Computed values

| crystal | system | functional | remark | ΔBE(Hf 4f7/2) vs. the substrate peak [eV] |
|---|---|---|---|---|
| bare (-111) surface of monoclinic HfO₂ | surface Hf atom (bonded to 7 O, and to O of the adsorbate; 1.5 Å below the adsorbate-free surface's top heavy atom) beside reacted H2O2 (split into HO2 (on Hf) and H (on O)), coverage 0.76 per nm² | HSE06 ΔSCF on r²SCAN+rVV10 geometries | its lab check passed, but had no case like this; other products may be lower; less sure for a transition metal in a compound | 0.18 |